compound & space group & case & theory & remark & result \\
\hline
Cd$_4$RbCs$_3$O$_2$Se$_4$ & P1 & - & HSE & - & ρ$_{calc}$ 5.118 g/cm^3; average distance from each atom to its closest neighbor 2.568 Å; lattice parameter a 7.062 Å; b 7.798 Å; c-axis lattice parameter 8.749 Å; average distance d$_{avg}$ from Cs to the 2 nearest atoms 3.150 Å \\
Zn$_4$S$_2$SeTe & Pmm2 & neutral S-on-Te antisite defect, 32-atom host supercell, chemical potentials taken from the elemental phases & PET-OMat-S (machine-learned potential) & - & defect formation enthalpy ΔH$_f$ -0.8 eV \\
Ga$_4$Co$_3$Mn & P4/mmm & - & TM & - & density of states N(E) averaged over approximately E$_F$ ± 0.4 eV 0.570 states/eV per atom; spin polarization near the Fermi level 11.72 %; largest local magnetic moment (spin contribution) 2.415 Bohr magnetons \\
Ru$_6$MgAs$_4$ & P$\bar{6}$m2 & Fe incorporated on the Ru sublattice (4-fold site), sublattice concentration 1/18 & HSE & - & density of states N(E) averaged over approximately E$_F$ ± 0.4 eV 0.373 states/eV per atom \\
Rh$_2$UGe$_2$(100) surface & P4/nmm & slab thickness = 6.2 Å & r²SCAN & not the ground state; doubtful: it includes the strain energy of another functional's geometry & specific surface energy 1.6 J/m² \\
Mo$_3$W$_2$Nb$_2$ & C2/m & - & SG4 & - & density of states N(E) averaged over approximately E$_F$ ± 0.2 eV 0.494 states/eV per atom \\
VNbI$_6$ & P$\bar{3}$1m & neutral vanadium self-interstitial, 24-atom host supercell, chemical potentials taken from the elemental phases & r²SCAN+rVV10 & doubtful & defect formation enthalpy ΔH$_f$ -0.2 eV \\
In$_2$Te$_3$(10$\bar{1}$1) surface & R$\bar{3}$c & slab thickness = 12.2 Å & r²SCAN & - & average distance from each atom to its closest neighbor 2.859 Å; slab thickness between the outermost nuclei 11.16 Å; shortest nearest-neighbor distance 2.831 Å \\